formula & symmetry & functional & remark & highest zone-center phonon [cm-1] \\
\hline
Sn2CSi & P-4m2 & r2SCAN meta-GGA & without LO-TO splitting & 495 \\
PbSnCS & P3m1, No. 156 & rev-vdW-DF2 & without LO-TO splitting & 583 \\